Simulation summary

We ran PBEsol on ZrMn₂Co₂Cu intermetallic (Imm2) (remark: not the ground state; doubtful: the run may have ended in a false, metastable or unconverged electronic or spin state) and found that its mixing enthalpy with respect to F-43m ZrCo₄Cu and F-43m ZrMn₄Cu is -0.164 meV atom⁻¹.